Calculated properties

Zn2STe (#156), +1% uniaxial strain along [11-20] by HSE06 -> lowest optical phonon frequency at Γ (imaginary shown as negative) 36.99 1/cm
Ag2Pd3Zn (#123) by r2SCAN -> DOS near EF (about ±0.2 eV) 0.277 states/eV per atom
CuAl2AsSe2 (#119) by r2SCAN (remark: without LO-TO splitting) -> maximum zone-center phonon frequency (no LO-TO splitting) 406 1/cm
Ni3S (Cmcm), on the lattice of Pd3S by PBEsol -> lowest optical phonon frequency at Γ (imaginary shown as negative) -65.91 1/cm
CuAlSe2 (#84) by r2SCAN+D3(BJ)-ATM -> formation energy -0.60 eV/atom
AuAg2In (#22) by r2SCAN -> DOS near EF (about ±0.4 eV) 0.290 states/eV per atom
LuSc2AlO6 (#146) by r2SCAN -> static dielectric constant 16.6
In4GaN2Sb3 (#160) by r2SCAN (remark: without LO-TO splitting) -> maximum zone-center phonon frequency (no LO-TO splitting) 515 1/cm
hexagonal Y2O3 (#164), +0.8% biaxial strain in the (0001) plane by r2SCAN -> calculated lowest direct bandgap 5.180 eV [observed: unstrained Y2O3 (Ia-3): band gap = 5.8 eV]
Mg6SO3Se2 (P1), at 3 GPa by r2SCAN -> ΔV/V -10.95 %
TiTa2Ge6 (C222) by PBEsol -> DOS near EF (about ±0.4 eV) 0.312 states/eV per atom, modulus of rigidity (Hill average) 115.6 GPa, VRH-averaged elastic modulus E 277.7 GPa, Poisson's ratio from the Hill-averaged bulk and shear moduli 0.201, speed of sound (longitudinal, polycrystalline) 5.568 km/s, polycrystalline shear wave velocity 3.406 km/s
rhombohedral KNbO3 (R3m), +0.75% uniaxial strain along [1-100] by PBEsol -> long-wavelength index of refraction (isotropic average) 2.347 [observed: unstrained KNbO3 (Amm2): refractive index = 2.3]
Sc6Au4AlIn (#139) by HSE06 -> atomic volume 20.1 Å³/atom
Mo2SSeTe2 (#160), +1.2% biaxial strain in the (0001) plane by revPBE0 -> calculated band gap 1.43 eV
In2Al2N3As (#115) by PBEsol -> atomic volume 15.2 Å³/atom
BaYNO (#123) by PBEsol (remark: without LO-TO splitting) -> maximum zone-center phonon frequency (no LO-TO splitting) 391 1/cm